## baddeleyite (zirconium dioxide), Si_Zr–Oᵢ, charge +1, spin 1/2, about C1 symmetry, nucleus: Zr with 7 O at 2.06 to 2.25 Å, 3.01 Å from the atom with the most spin
HSE06 results
net spin on the atom (in its Voronoi cell): 0.002 electrons
net s spin on the atom (in its PAW sphere): 0.001 electrons
net p spin on the atom (in its PAW sphere): 0.001 electrons
net d spin on the atom (in its PAW sphere): -0.001 electrons

## zinc-blende GaAs (F-43m), Ga on As's site, net spin 3 μB at charge +1 and 2 μB at charge 0
r2SCAN results
remark: the spin is unsure; one charge would lose its carrier to a band; such barriers missed their lab check, and real ones can be far lower
classical capture barrier from the configuration-coordinate curves (hole capture at charge 0): 0.10 eV

## a-InGaZnO₄ (cooling rate 270 K/ps), Ga atom (neighbours O at 1.83, 1.84, 1.84 and 1.88 Å; nearest metal Ga at 2.77 Å; 2.72 Å from the defect) at an O vacancy holding one H (charge 0; as H on metal; the missing O was bonded to 2 In and 2 Zn; nearest metals Zn at 1.7 Å, Zn at 1.8 Å, Ga at 2.7 Å, In at 2.7 Å and Ga at 3.3 Å)
r2SCAN results
remark: not checked against measurements; a learned potential made the glass; it may ionize in a larger cell; this method's Ga and In couplings were 30 to 70% too small in two measured radicals; the isotropic part lacks core polarization; this form is never the stable one in HSE06
isotropic ⁶⁹Ga hyperfine coupling: 104 MHz
principal ⁶⁹Ga hyperfine value (smallest in size): 100 MHz
principal ⁶⁹Ga hyperfine value (middle in size): 100 MHz
principal ⁶⁹Ga hyperfine value (largest in size): 112 MHz

## substitutional Nb on one Si site 1.5 Å below the Si-terminated IrSi(011) surface, axes b < a < c
rev-vdW-DF2 results
remark: this method missed its lab check on pure metals; a whole plane shifted sideways, so it may depend on the slab's size; reference state: a whole plane shifted sideways, so it may depend on the slab's size
segregation energy (from the like site 4.5 Å deep, negative if this site is favored): 0.07 eV

## a-InZnO (In:Zn = 5:1), O atom (bonded to 4 In; 2.62 Å from the defect) at interstitial H (charge -1; as H on metal; nearest metals In at 1.9 Å, In at 1.9 Å, In at 3.1 Å, In at 3.3 Å and Zn at 3.4 Å)
HSE06 on r2SCAN geometries results
remark: such values missed their lab check; a learned potential made the glass; usually not the lowest form at this charge
quadrupole coupling C_Q of ¹⁷O: -2.16 MHz

## aluminum nitride (AlN), Ni_Al, charge -2, 1 unpaired electron
HSE06 results
remark: rough, as an atom is too loosely held to be harmonic
on-site force constant of Ni (softest direction): 2.1 eV/Å²
on-site force constant of Ni (intermediate direction): 2.3 eV/Å²
on-site force constant of Ni (stiffest direction): 10.3 eV/Å²

## α-cristobalite SiO₂(101) at a single-silanol coverage of 4.9 groups/nm², etch step (*O)3SiBr + HF(g) + H2O(g) → (*O)3SiF + HBr(g) + H2O(g) (HF replacing Br, with H2O as the proton's relay), 1.63 nm² cell
HSE06-D3(BJ)//r2SCAN+rVV10 with a ωB97M-V cluster correction results
remark: r2SCAN+rVV10 missed its lab check on barriers; a higher saddle may lie on the way; a lower path may exist; the saddle covers only part of the step
reverse barrier (from the adsorbed products): 1.33 eV

## otherwise clean Ge(111)-2x2 adatom structure, reaction Cl* + H* → HCl(g) (recombinative desorption) at an adatom and the nearest rest atom (Ge-Cl and Sn-H), 1.66 nm² cell
RPBE//r2SCAN+rVV10 results
remark: not checked against measurements
reaction energy (to the separated products): 0.55 eV
reaction energy (to the adsorbed products, before desorption): 0.54 eV
desorption energy of the gaseous product: 0.01 eV

## SiHCl₂ surface species on the mixed Co–Si termination of CoSi(100) with cyclopentadienyl (Cp) preadsorbed at an areal density of 1.9 nm⁻², 1.56 nm² cell
rev-vdW-DF2 results
net Bader charge on the adsorbate: -0.18 e
work function change on adsorption: 0.21 eV
highest harmonic wavenumber of the adsorbate: 1646 cm-1

## Nd/F co-substituted anatase TiO₂ with 1 Nd on the Ti sublattice and 1 F on the O sublattice per 16 f.u., lowest arrangement found, stress-free, space group P1, the ideal anatase cell's axes a ≤ b
LDA results
remark: not checked against measurements
lattice constant a: 3.744 Å
lattice constant b: 3.758 Å
lattice constant c: 9.817 Å
volume per formula unit: 34.52 Å³
largest deviation of a cell angle from 90°: 0.3 degrees

## solid Zr(C15H27N2)(C7H7) (C15H27N2 has SMILES CC(C)(C)c1nc(C(C)(C)C)c(C(C)(C)C)[n-]1, C7H7 has SMILES C1=CC=C[CH-]C=C1), molecular crystal, space group P21/c, 4 formula units per primitive cell
rev-vdW-DF2 results
density: 1.331 g/cm³
lattice constant along the unique axis: 25.258 Å

## 4H-silicon carbide, B_Si–Fᵢ, 4H polytype, charge -1, spin 1/2, on the quasi-cubic site of Si, about C1 symmetry
PBEsol on HSE06 geometries results
remark: this charge is never the stable one
net spin on all the B atoms: 0.01 electrons
net spin on all the C atoms: 0.71 electrons
net spin on all the F atoms: 0.08 electrons
net spin on all the Si atoms: 0.19 electrons